r2SCAN meta-GGA run on CaMgO₇Si₂Sr (No. 4) finished: powder d_eff = 0.11 pm/V, maximum SHG coefficient d for parallel pump and harmonic polarizations = 0.19 pm/V, Miller's ratio = 0.022 pm/V
r2SCAN meta-GGA run on LiNbO₂ (No. 160) finished: powder d_eff = 46.4 pm/V, maximum SHG coefficient d for parallel pump and harmonic polarizations = 67.2 pm/V, Miller's ratio = 0.126 pm/V
r2SCAN meta-GGA run on In7S10 (R32) finished: powder d_eff = 3.11 pm/V, maximum SHG coefficient d for parallel pump and harmonic polarizations = 4.50 pm/V, Miller's ratio = 0.036 pm/V
r2SCAN meta-GGA run on AlGa₃N₄ (No. 215) finished: powder d_eff = 2.92 pm/V, maximum SHG coefficient d for parallel pump and harmonic polarizations = 3.98 pm/V, real part of the refractive index = 2.263, Miller's ratio = 0.042 pm/V
r2SCAN meta-GGA run on LiY(BH4)4 (P-42m) finished: powder d_eff = 1.13 pm/V, maximum SHG coefficient d for parallel pump and harmonic polarizations = 1.54 pm/V, Miller's ratio = 0.320 pm/V
r2SCAN meta-GGA run on As₂Ca₂Mg (No. 36) finished: powder d_eff = 7.65 pm/V, maximum SHG coefficient d for parallel pump and harmonic polarizations = 13.3 pm/V, Miller's ratio = 0.025 pm/V
r2SCAN meta-GGA run on BaCa2In6O12 (P-6) finished: powder d_eff = 0.50 pm/V, maximum SHG coefficient d for parallel pump and harmonic polarizations = 0.72 pm/V, Miller's ratio = 0.015 pm/V
r2SCAN meta-GGA run on La₂SSe₂ (No. 36) finished: powder d_eff = 13.7 pm/V, maximum SHG coefficient d for parallel pump and harmonic polarizations = 22.2 pm/V, Miller's ratio = 0.057 pm/V